Compound	Symmetry	System	Functional	Remark	Result
bare (111)-oriented rhodium surface	-	C atom (bonded to O and S) of intact adsorbed COS, coverage 1.01 × 10¹⁴ cm⁻²	PBEsol ΔSCF on r²SCAN+rVV10 geometries	not checked against measurements; at best metastable, as a reacted form is lower	C 1s BE shift (adsorbate-free surface WF added, ref. C bound to O and S in COS gas) -3.36 eV
tetragonal-phase HfO$_2$ with space group P42/nmc	-	lattice-matched to the polar phase's (001) plane under -2% biaxial strain, in its own preferred orientation by energy	DFT-LDA	not checked against measurements	calculated electronic band gap 4.36 eV
TaIr	Pmma, No. 51	r2SCAN-optimized geometry with lattice parameters b < c < a	DFT (PBEsol)	-	average Fermi velocity 5.18 ×10⁵ m/s
tetratin triphosphide (Sn$_4$P$_3$)	R-3m, No. 166	r2SCAN-optimized geometry	LAK + Boltzmann transport with a constant mean free path	not checked against measurements	relative resistivity change in a transverse magnetic field (orbital effect, averaged over three axes, B times mean free path of 100 T nm) 4.2 %; relative resistivity change in a transverse magnetic field (orbital effect, averaged over three axes, B times mean free path of 1000 T nm) 78 %; orbital LMR at B × MFP = 100 T nm (mean of three axes) 1.9 %; orbital LMR at B × MFP = 1000 T nm (mean of three axes) 39 %
4H-carborundum	P6$_3$mc, No. 186	Ba$_{C}$, Wyckoff site 2b, CN = 4 (Si), d$_{avg}$ = 1.88 Å, elemental reservoirs	HSE06 hybrid DFT	an unsure finite-size correction; not checked against measurements	formation energy E$_f$ of the defect with charge +5 for a Fermi level at the top of the valence band 7.28 eV
step MoOCl$_4$* + H* → MoOCl$_3$* + HCl* on Mo(110) with a preadsorbed H coverage of 10.7 nm⁻²	-	1.12 nm² of surface per periodic cell	RPBE//rev-vdW-DF2	an adsorbed state may be short-lived; it may split as it lands; the layer rearranges into a higher form than its reference, and a lower one may exist; only an estimate, as no saddle converged	activation barrier from reactants adsorbed at infinite separation 1.81 eV
the reaction Sc(CH3CH(CH2)CH3)I2* → Sc(CH3C(CH2)CH3)I2* + H* on Al/Sc-terminated Al3Sc(111)	-	-	harmonic transition-state theory on RPBE//rev-vdW-DF2	the barrier may be too low, as DFT didn't follow the whole path	log10 k$_{fwd}$ (s⁻¹) at 200 °C 6.2; log10 k$_{fwd}$ (s⁻¹) at 300 °C 7.4; log10 k$_{fwd}$ (s⁻¹) at 400 °C 8.2; log10 of the reverse rate coefficient in s⁻¹ per surface site at 300 °C, for unit coverages of the reacting species 5.8
Mo(CO)₆ on a β-Si₃N₄(0001) substrate with OH and NH areal densities of 6.0 and 6.0 nm⁻², respectively	-	associative (non-dissociative) adsorption at 0.67 nm⁻²	HSE06-D3//r²SCAN+rVV10	not checked against measurements; the surface is metastable, as it has a lower form	adsorption energy (negative if bound) -0.67 eV
freestanding ZrO$_2$ membrane with (101) faces and 8 cation layers, derived from the centrosymmetric Pbcn polymorph	-	indexed with a = 5.0 Å, b = 5.6 Å, c = 5.2 Å, no adsorbates	one-shot HSE06 on r²SCAN+rVV10 orbitals and geometries	not checked against measurements; the Pbcn crystal isn't quite a minimum; the film left that phase as it relaxed, and what it became depends on the search; the k-mesh can miss a band edge	ionisation potential averaged over the two faces 7.38 eV; EA (average of both surfaces) 1.85 eV; calculated electronic band gap (counting any surface states) 5.54 eV
reaction Ru(EtCp)2* → Ru(EtCp)* + (EtCp)* on Ru(0001) precovered with 0.6 (EtCp) per nm²	-	1.59 nm² of surface per periodic cell	harmonic transition-state theory on rev-vdW-DF2	this method missed its lab check on clean surfaces' barriers; DFT didn't follow the whole path; may be too fast, as any rise to the separated fragments isn't counted	log10 k$_{fwd}$ (s⁻¹) at 200 °C -0.7; log10 k$_{fwd}$ (s⁻¹) at 300 °C 1.7; log10 k$_{fwd}$ (s⁻¹) at 400 °C 3.4
α-cristobalite SiO2(101) with 4.9 single silanols per nm²	-	etch step (*O)3Si(OH) + H2O(g) + NH3(g) → (*O)2Si(OH)2 + *OH + NH3(g) (H2O breaking the Si-O back bond, with NH3 as the proton's relay), 1.63 nm² cell	r²SCAN+rVV10	this method missed its lab check on barriers; a better way to the gas may need less	largest forward energy span between any two states of the reaction profile, including desorption 1.47 eV
Zn/Hf co-doped zinc-blende GaN (25% Zn and 25% Hf, as fractions of cation sites)	-	σ = 0, single SQS configuration, Ga$_{24}$Zn$_{12}$Hf$_{12}$N$_{48}$	r2SCAN meta-GGA	not checked against measurements	total energy difference with respect to the wurtzite phase 29.6 meV per formula unit